DFT results

V4AlGa (space group Cmmm) by MS1 (remark: doubtful: it includes the strain energy of another functional's geometry) => enthalpy of mixing ΔH_mix from the I4/mmm end members V₂Ga and V₂Al 5.402 meV per atom